* Si vacancy with added H near the interface of SiO2 on Si0.75Ge0.25(001) strained to Si, in the Si₀.₇₅Ge₀.₂₅, 0.9 Å away from interface 1: HISS (remark: one site in one model; the defect moves or rebonds away from this site; includes a wider rearrangement of the stack; the passivant doesn't stay bonded at the defect; not checked against measurements) passivation energy ΔE_pass w.r.t. molecular H₂ at E_F − E_VBM = E_g/2 in Si₀.₇₅Ge₀.₂₅ (< 0 if exothermic) -1.00 eV
* Mn on 1L 1T-PtSe₂ (one adsorbed atom): r²SCAN+rVV10 (remark: this method missed its lab check on metal adatoms; one such structure, met by chance) E_ads (free-atom reference) after it has entered or rearranged the surface -2.585 eV